First-principles data

formula & space group & case & functional & remark & result & experiment \\
\hline
vacuum-separated Hf$_{0.5}$Zr$_{0.5}$O$_2$ ($\bar{1}$11) slab containing 2 cation layers and constructed from the monoclinic structure (space group P21/c) & - & alternating Hf and Zr planes, bare surfaces & one-shot HSE06 on r2SCAN+rVV10 orbitals and geometries & not checked against measurements & surface energy γ (mean of both faces) 1.05 J m-2; energy difference E − E$_m$ (m: bulk monoclinic P21/c phase) 723.1 meV per cation & - \\
copper(3 2 0) surface & Fm$\bar{3}$m & non-reconstructed, misoriented from the (110) plane & r2SCAN+rVV10 on rescaled PBEsol geometries & not checked against measurements & surface energy γ 2.17 J m-2 & Cu (Fm-3m): mean surface energy = 1.67 J/m² \\
Au2InGa2 & P63/mmc & r2SCAN structure & r2SCAN meta-GGA & - & ballistic conductance per unit area across the (0001) plane 0.481 ×10¹⁵ S/m²; ballistic conductance per unit area across the (10$\bar{1}$0) plane 0.678 ×10¹⁵ S/m²; ballistic conductance per unit area across the (11$\bar{2}$0) plane 0.690 ×10¹⁵ S/m²; ballistic conductance per unit area across the (10$\bar{1}$1) plane 0.667 ×10¹⁵ S/m² & - \\
Pca2_1 HfO$_2$:(Gd,Ce) with 6.25% Gd and 3.12% Ce on the cation sublattice and 1.56% charge-compensating V_O on the O sublattice & - & no applied stress, random alloy modelled by one Hf$_{29}$Gd$_2$CeO$_{63}$ SQS, single-domain, axis convention: 1 the longest axis, 3 parallel to P on the fluorite-referenced branch & DFT (PBEsol) & not checked against measurements & stiffness matrix element C44 82 GPa; stiffness matrix element C55 78 GPa; stiffness matrix element C66 112 GPa & - \\
Si(NHSiH$_3$)$_3$-NH$_2$ + N(CH$_3$)$_4$⁺/OH⁻ reaction in water (Si–N cleavage, silicon nitride cluster model) & - & 3 more waters included explicitly, 1 mol dm⁻³ etchant with its components already associated, proceeds associatively & LC-ωPBE-D3(BJ)/SMD//B3LYP-D4 & this method missed its lab check & Gibbs energy ΔG of the post-reactive complex relative to the reactants at infinite separation (25 °C) -56.9 kJ mol⁻¹ & - \\
bare RuAl(110) & - & surface Al atom (bonded to 6 Ru and 3 Al, and to O of the adsorbate; 0.1 Å above the adsorbate-free surface's top heavy atom) beside intact adsorbed HCHO, coverage 1.00 per nm² & r2SCAN ΔSCF on r2SCAN+rVV10 geometries & its lab check passed, but had no case like this & aluminum 2p3/2 core-electron binding energy shift (ΔCEBE) from the same level in the substrate 0.65 eV; initial-state part of BE(Al 2p3/2) − BE(substrate Al 2p3/2) 0.67 eV; final-state contribution to the Al 2p3/2 core-level shift relative to the substrate peak -0.02 eV & - \\
gas-phase ion-pair formation e⁻ + Zn(allyl)2 → Zn(allyl)⁺ + allyl⁻ + e⁻ & - & - & r2SCAN-D4//ωB97X-D3(BJ) & not checked against measurements & thermochemical threshold at 0 K 8.76 eV & - \\
α-cristobalite SiO$_2$(101) slab bearing 4.9 single silanols (≡Si-OH) per square nanometer of surface & - & band of the Zr-Cl stretch of Cl bonded to Zr (mixed with the skeletal bend at Hf bonded to five O; one mode per cell) at the reacting site after the step Hf-O-H* + ZrCl4 → Hf-O-ZrCl3* + HCl (earlier: HfCl4 binds at O-H and loses Cl as HCl, then H2O replaces the grafted group's Cl with OH, releasing HCl (three times)), 1.6 nm² per periodic cell & DFT (PBEsol) & not checked against measurements; the product may have lower forms; less sure, as it couples to atoms that were held; rough, from few k-points & IR band intensity per simulation cell (sum over both field directions parallel to the surface) 69 km/mol & - \\
wurtzite Al0.67Sc0.33N with Zn on 8.33% of the cation sites and Si on 8.33% of the cation sites & - & stress-free, one quasi-random Al24Sc16Si4Zn4N48 cell & r2SCAN+rVV10 & - & mean atomic charge of Al from Bader analysis 2.49 e; mean atomic charge of Sc from Bader analysis 1.88 e; mean atomic charge of Si from Bader analysis 3.13 e; mean atomic charge of Zn from Bader analysis 1.09 e; mean atomic charge of N from Bader analysis -2.22 e & - \\
the intermediate in the aqueous cleavage of the Sn-O bond of Sn(CH3)(OH)2-OSn(OH)2CH3 (a cluster model of a tin-oxo resist) by H2SO4 & - & 3 further explicit waters, etchant at 1 mol/L, its parts already together, a path on which the metal first binds the new group; at this point: with the bond whole and a new group other than water on the metal & ωB97M-V/SMD//B3LYP-D4 & - & WBI of the Sn–O bond to the leaving group 0.40; charge of the central Sn in Knizia's intrinsic atomic orbital scheme 1.83 e; IAO partial charge of the leaving oxygen atom -0.84 e & - \\
the gas-phase abstraction TiI4 + H → TiI3 + HI & - & - & ωB97X-D3(BJ) & - & ΔS$_r$(T = 298 K, P = 1 bar) 63.8 J/(mol K); ΣZPE(products) − ΣZPE(reactants) 11.3 kJ mol⁻¹ & - \\
wurtzite Al$_{0.75}$Sc$_{0.25}$N co-doped with 2.08% C and 2.08% O on the anion sublattice & - & cell and ions relaxed to zero stress, one Al$_{36}$Sc$_{12}$CN$_{46}$O SQS cell, single ferroelectric domain & r2SCAN+rVV10 & this method missed its lab check & piezoelectric tensor component d$_{33}$ 16.0 pm/V; piezoelectric tensor component d$_{31}$ -5.8 pm/V; piezoelectric tensor component d$_{15}$ -2.4 pm/V; thin-film piezoelectric coefficient d33,f along c, substrate-clamped 9.89 pm/V & - \\